We ran PBEsol0 on GaAlIn6P2Sb6 in Imm2 (remark: doubtful: it includes the strain energy of another functional's geometry) and found that its energy relative to the composition-weighted average of In3GaPSb3 and In3AlPSb3 in their Amm2 forms is 0.085 meV per atom.